DFT results

Si2C3 [I-4m2], C-site F (site 4 of 4), site fraction 1/30; DFT-PBEsol (remark: doubtful: it includes the strain energy of another functional's geometry); ΔE_sub: 0.82 eV
GaVC2 [P1], Ge substituting for Ga (site 5 of 5), 1 in 10; DFT-PBEsol; ΔE_sub: -0.40 eV